First-principles data

Q: What does r2SCAN+U give for CsVS2O8 [P-3] (temp. 300 K)?
A: The lattice thermal conductivity κL in the a direction is 2.7 W/mK and the lattice thermal conductivity along the b axis is 2.7 W/mK.

Task: estimate the r2SCAN with HSE06 band edges result for substitutional Mn on the Hf site in Hf2BaO5 [C2/m] (4i site at (0.46, 0, 0.29), under the growth conditions most favorable for the defect) (remark: further charges may be stable).
Answer: formation energy with the Fermi level at midgap 0.76 eV